DFT results

Calculations on SnCa2Ba (space group Cmcm, no. 63) (+1.6% biaxial strain in the (001) plane) with HSE yield a calculated energy band gap of 0.00 eV.
With r²SCAN, we obtain for Ni4CoSr (space group P-6m2, no. 187) a volume per atom of 14.3 A^3/atom.